crystal; symmetry; case; method; remark; surface formation energy [J m⁻²]
ordered Mg0.5Hg0.5I; #166; (11-20) surface, 8.2 Å thick film; SevenNet-l3i5 (machine-learned potential); doubtful: the cells may differ in a second way, such as a distortion that only some of them made, so their differences needn't come from the stated change; 0.04
scandium tantalate; #4; (001) surface, 5.1 Å thick film; DFT (PBEsol); -; 1.75
SnAg2RaS4; #23; (010) surface, 10.8 Å thick film; HSE12s; doubtful: it includes the strain energy of another functional's geometry; 0.23
GaAuHf4N2; #187; (11-20) surface, 8.0 Å thick film; MACE-MPA-0 (machine-learned potential); -; 1.58
CuRuCaSi2; #119; (100) surface, 8.0 Å thick film; r2SCAN meta-GGA; -; 1.54
Al4Pd5Ta; #123; (110) surface, 8.4 Å thick film; PET-OMat-S (machine-learned potential); -; 1.31
Hg2CdSeTe2; #36; (010) surface, 11.7 Å thick film; r2SCAN meta-GGA; -; 0.18
full-Heusler AlCo2Mn; -; (110) surface, 6.0 Å thick film; r2SCAN meta-GGA; doubtful; 2.36
Mn4NbZr; #164; (10-10) surface, 12.5 Å thick film; r2SCAN meta-GGA; -; 2.15
Zn5Rh2La; #71; (010) surface, 3.7 Å thick film; DFT (PBEsol); -; 1.14
Al4CuNi2Pt; #99; (110) surface, 8.2 Å thick film; r2SCAN meta-GGA; -; 1.42
RuTaHf2; #123; (110) surface, 4.5 Å thick film; DFT (PBEsol); -; 2.05